Computed values

As measured, BN (hexagonal (graphite-like), P63/mmc) has a formation enthalpy of -254 kJ/mol. According to rev-vdW-DF2, rock-salt boron nitride has an E_form of 0.4 eV per atom.

According to PBE, YHfCoNi (space group #26) has a cell volume per atom of 18 A^3/atom.

At the PBE+D3(BJ) level, InGa3Te4 (space group #156) (+1.6% isotropic strain within the (0001) plane) shows a theoretical energy band gap of 0.0 eV.

At the optB88-vdW level, NbWTe4 (space group #187) (-1% isotropic strain within the (0001) plane) shows a density of states within about 0.2 eV of the Fermi energy of 0.610 states/eV per atom.

At the PBEsol level, AuScTe2 (space group #164) shows a theoretical energy band gap of 0.0 eV.

According to rigid-ion Morse (force field), MgZnO2 (space group #12) (uniaxially strained by +3% along [010]) has a cell volume per atom of 9 A^3/atom.

According to LDA (VWN), Ta2AsP (space group #187) (uniaxially strained by +2% along [11-20]) has a density of states within about 0.2 eV of the Fermi energy of 0.165 states/eV per atom.

At the PBE level, Ga4Al4NP7 (space group #8) (remark: doubtful: the gap is so narrow that the bands may be inverted) shows a me* of 0.16 m0.

Experiment gives SnSe2 (P-3m1) a band gap of 1.0 eV (CdI2 type (C6), indirect). At the GW (G0W0 from LDA) level, CdI2-type stannic selenide shows a theoretical energy band gap of 0.7 eV.

In experiments on unstrained ScN (rock-salt, Fm-3m), the smallest direct gap is 2.1 eV. At the SCAN level, rock-salt ScN (space group Fm-3m) (+2.4% biaxial strain in the (001) plane, other dimensions held) shows a theoretical minimum direct energy gap of 1.339 eV.

According to PBEsol, Nb2CN (space group #123) (-0.5% isotropic strain within the (001) plane) has a cell volume per atom of 11 A^3/atom.

According to PBE0, CsRbCl2 (space group #164) (+2% isotropic strain within the (0001) plane) has a theoretical minimum direct energy gap of 6.946 eV.

According to LDA, HgBe3S2Se2 (space group #25) (remark: doubtful) has a hole effective mass (harmonic mean over directions) of 0.610 m0.

At the revPBE level, InAl2Sb3 (space group Cm) (Cm order with 44% unlike pairs) (remark: doubtful: it includes the strain energy of another functional's geometry) shows an E_form of -0.2 eV per atom.

At the PET-OMat-S (machine-learned potential) level, Ta2WPtSi4 (space group #6) shows a cell volume per atom of 15 A^3/atom.

According to PBEsol, Ti2NbVN4 (space group #47) has a cell volume per atom of 9 A^3/atom.

According to HSE06@PBE, Tl3Br2I (space group #187) has a theoretical energy band gap of 2.2 eV.

At the LAK level, LiInNCl (space group #160) shows a me* of 0.23 m0.

At the PBEsol level, Pd3Zn3SnGe (space group #6) shows a cell volume per atom of 15 A^3/atom.

According to PET-MAD-S 1.6+D3(BJ) (machine-learned potential), Li4AgF5 (space group #12) (-1.5% isotropic strain within the (001) plane) has a cell volume per atom of 9 A^3/atom.

According to PBE, Ba2OTe (space group P3m1) has a lattice parameter a of 4.707 Å, a cell length c of 8.427 Å, a mass per unit volume of 4.295 g/cm3 and a mean nearest-neighbour distance of 2.794 Å.

According to PBEsol, TaNbMoP3 (space group #156) has a cell volume per atom of 15 A^3/atom.

At the PBE level, BaPbSn2O6 (space group #123) (-0.8% isotropic strain within the (001) plane) shows a cell volume per atom of 14 A^3/atom.

According to r²SCAN, CoNiAl2 (space group #123) (external pressure of 16 GPa) (remark: without LO-TO splitting) has a maximum zone-center phonon frequency (no LO-TO splitting) of 444 cm⁻¹.

At the rVV10 level, Cd3Sn2MgO6 (space group #99) shows a lattice parameter a of 4.137 Å, a cell length c of 11.81 Å, a mass per unit volume of 5.710 g/cm3, a mean nearest-neighbour distance of 2.221 Å, a minimum distance from Cd to its nearest neighbors of 2.200 Å and a maximum first-shell bond length around cadmium of 2.241 Å.

At the r²SCAN level, SnSi2Ge3 (space group #8) (Cm ordered phase) shows a cell volume per atom of 24 A^3/atom.

At the r2SCAN+SOC level, TaWAs2 (space group #25) (-1.2% isotropic strain within the (100) plane) shows a theoretical energy band gap of 0.0 eV.

According to PBEsol, SnWO5 (space group #38) has a cell volume per atom of 14 A^3/atom.

According to r²SCAN, Nb4VN5 (space group I4/mmm) has an E_form of -1.2 eV per atom.

At the bond-order (force field) level, zinc-blende GaAs (space group F-43m) (+4.5% shear strain between [110] and [001]) shows an E_strained − E_unstrained of 6.870 meV atom⁻¹ and a stress in shear of 2.152 GPa.

At the PBEsol level, PbCd6HgSe8 (space group #6) shows a lattice parameter a of 7.519 Å, a unit cell dimension b of 4.341 Å, a cell length c of 14.45 Å, a mass per unit volume of 6.036 g/cm3, a mean nearest-neighbour distance of 2.653 Å and a lattice angle β of the conventional cell of 90.26 degrees.

According to PBE, In2Ga2AlP5 (space group #160) (external pressure of 1 GPa) has a lattice parameter a of 4.003 Å, a cell length c of 49.20 Å, a mass per unit volume of 4.020 g/cm3, a mean nearest-neighbour distance of 2.408 Å, a minimum distance from Ga to its nearest neighbors of 2.366 Å and a maximum first-shell bond length around gallium of 2.429 Å.